Si-site As at the commensurate B20 CoSi(001)/TiN(111) heterointerface, N-terminated on the TiN side (substituting on the most compressed Si site, one solute atom per 1.15 nm², matched at 6:15 surface cells, rotated by 0°, TiN strained by 1.5% and -2.4%) was studied in DFT (r2SCAN) (remark: not checked against measurements; an idealized interface, with no sites tried inside the TiN; r2SCAN probably overstates its magnetism; may not be fully relaxed; the host has moments that may be an artifact; the interface was relaxed in a higher electronic state), where its solute binding energy relative to a substitutional site in bulk CoSi, negative if bound equals -0.09 eV.